DFT results

| compound | space group | case | method | remark | result |
|---|---|---|---|---|---|
| organosilicate glass (SiCOH) with two methyl groups to three Si (modelled as Si27C18O45H54) | - | reaction Si-CH3 + HCl → Si-Cl + CH4 of one molecule with one Si-CH3 bond, at one 1.85 Å bond picked for a low product, with the attacked Si bonded to 3 O and 1 C, and the leaving C to 3 H and 1 Si at angles of 111°, 111° and 111° to the bond | PBE0-D3(BJ) on r2SCAN+rVV10 geometries | not checked against measurements; the glass is a bond-switching model | encounter complex energy relative to the infinitely separated molecule and glass -0.28 eV |
| ordered In₀.₁₂₅Al₀.₈₇₅N | Cm | Na_Al center, ordered alloy, Wyckoff position 2a, coordinated by 4 N at an average distance of 1.91 Å | HSE06 | the host's gap may be too narrow | ε(−1/−2) − Ev 1.68 eV; Ec − ε(−1/−2) 2.87 eV |
| *CH₃C(CH₃)OH → *CH₃C(CH₃)O + *H over Ru(0001) | - | - | r2SCAN+rVV10//rev-vdW-DF2 | the same calculation in rev-vdW-DF2 missed its lab check | Ea from the adsorbed reactant 0.82 eV |
| Ga(NMe2)3 adsorbed on bare Cu(111) | - | molecular adsorption, coverage 0.67 nm⁻² | rev-vdW-DF2 | the same calculation in r2SCAN+rVV10 missed its lab check; counts from the monomer, though the vapour can be largely dimers | adsorption energy, defined as E(adsorbate/surface) − E(surface) − E(free adsorbate) -1.79 eV |
| amorphous form of In₂O₃ | - | In atom (bonded to 6 O; 3.95 Å from the defect) at an O vacancy (charge 0; the missing O was bonded to 3 In; nearest metals In at 1.9 Å, In at 2.4 Å, In at 3.1 Å, In at 3.7 Å and In at 3.8 Å) | r²SCAN | such values missed their lab check, which had only other elements; a learned potential made the glass; the structure isn't a minimum in HSE06; it may ionize in a larger cell; includes a lasting rearrangement of the glass | quadrupole coupling constant C_Q of ¹¹⁵In -322 MHz; asymmetry parameter η of the electric field gradient tensor 0.43 |
| substrate-free HfO₂ film with a thickness of 4 cation layers, cut parallel to the (100) plane of the polar Pca21 crystal | - | polar along c, each face carrying 2 × 2 F in place of 2 O per 25 Å² | r2SCAN+rVV10 | not checked against measurements | surface formation energy (mean of both faces, relative to the crystal and free HF and H2O at 0 K) -1.08 J m-2; formation energy relative to bulk monoclinic P21/c and gas-phase HF and H₂O at 0 K -381.1 meV per cation; relative energy of the parent bulk polymorph, referenced to bulk monoclinic P21/c 44.8 meV per cation; energy of the exchange reaction between the bare film and HF, evolving H₂O, per O replaced by 2 F (negative if exothermic) -2.382 eV; size of the vacuum-level shift from one face to the other 0.00 eV; Δ(E_vac − E_VBM) relative to the bare film (bulk VBM, mean of the two faces) 1.54 eV |
| clean Al(111) surface after uptake of 1.2 N atoms/nm² | - | surface unit cell of 0.83 nm² | r2SCAN+rVV10 | a rebuilt layer, which a real surface needn't reach | q_Al from Bader analysis, averaged over surface Al with 1 bonded added N, after modification 0.63 e; average initial length of the Al–Al back bonds left unbroken by the modification, for surface Al atoms that bond to 1 added N 2.835 Å; average backbond length to Al after the modification for surface Al bound to 1 of the added N (intact backbonds only) 2.844 Å |
| first transition state in the aqueous cleavage of the Ge-Si bond of GeH-Si at a corner of a ten-atom cage cut from silicon and capped with H, as on a (111) face, with Si elsewhere (a cluster model of SiGe) by F⁻ | - | 3 further explicit waters, etchant at 1 mol/L, direct path with no adduct; at this point: Ge-F forms, Ge-O forms and Ge-Si breaks | ωB97M-V/SMD//B3LYP-D4 | - | charge of the central Ge in Knizia's intrinsic atomic orbital scheme 0.53 e; IAO atomic charge on the departing Si atom -0.34 e |
| otherwise H-covered Si(001)-2×1 | - | reaction Si2H6(g) → SiH3* + SiH3* (dissociative adsorption) at the two atoms of one dimer (bare Si and bare Si), 2.36 nm² cell | r2SCAN+rVV10 | - | difference in zero-point energy between the transition state and the adsorbed state -0.09 eV; ZPE correction to the transition state energy, referenced to the separated reactants -0.05 eV; ZPE contribution to the adsorption energy of the precursor state before reaction 0.03 eV; zero-point vibrational contribution to the energy of reaction, with the separated reactants as the zero of energy and the product as the final state 0.04 eV |
| a free-standing (110) film of 5 cation layers cut from monoclinic (P21/c) ZrO2 | - | bare | one-shot HSE06 on r2SCAN+rVV10 orbitals and geometries | this method missed its lab check; the k-mesh can miss a band edge | ionization energy from the bulk VBM at the surface with the higher vacuum level 6.90 eV; bulk-referenced IP of the surface with the lower vacuum energy 6.87 eV |
| Rh(111) with 1.0 Br per nm² on its terrace | - | etch step *RhBr + *Br → RhBr2(g) (the Rh is an adatom, and takes Br from the terrace), 0.99 nm² cell | rev-vdW-DF2//r2SCAN+rVV10 | not checked against measurements; its electronic state is in doubt; r2SCAN+rVV10's magnetism here may be an artefact; the open-shell product is less sure; the saddle may be that of another motion | Ea,overall (largest rise from any state to a later one, incl. desorption) 4.82 eV |
| rock-salt magnesia | - | Os_Mg center, lowest-energy structure taken separately for each charge | HSE06 | not checked against measurements | relaxation volume in charge state +1 with the Fermi level at the valence band maximum 2.3 Å³; relaxation volume for q = +1, EF at the CBM 12.6 Å³ |
| Ca-substituted polar orthorhombic ZrO₂ with Ca on 3.12% of cation sites and 1.56% of the O sites vacant to compensate it | - | (001) film with εxx = εyy = +2% in the film plane, one Zr₃₁CaO₆₃ SQS supercell, homogeneous reversal via space group Pbcm, O atoms traversing the cation planes | PBEsol | not checked against measurements | energy barrier to polarisation reversal, ΔEb 140.3 meV per formula unit; ΔE between final and initial polarization states, E_final − E_initial, with dopants kept on their original sites 0.0 meV per formula unit; Ps = ΔP/2 along the c axis 68.0 μC/cm2 |
| gas-phase dissociative electron attachment e⁻ + GeCl(NMe2) → Ge(NMe2)⁻ + Cl | - | - | B2GP-PLYP-D3(BJ)//ωB97X-D3(BJ) | not checked against measurements; a ground state's spin is unsure | thermochemical reaction threshold ΔE(0 K) 3.92 eV |
| the gas-phase dissociative electron attachment e⁻ + GeHCl → GeH⁻ + Cl | - | - | PBE0-D3(BJ)//ωB97X-D3(BJ) | not checked against measurements | thermochemical reaction threshold ΔE(0 K) 2.82 eV |
| Os₂Al₃-type Ru₂Al₃ 82° (2 -1 -3)/(-3 1 -16) asymmetric GB | - | - | r²SCAN | not checked against measurements | grain boundary energy per unit area 1.72 J m-2 |